First-principles data

At the PBE0 level, CdTlAsSe in R3m shows a theoretical minimum direct band gap of 0.361 eV.
According to r2SCAN, double perovskite NaLa2TaO6 ((010)-plane biaxial strain: -1.6%) has a theoretical minimum direct band gap of 4.591 eV.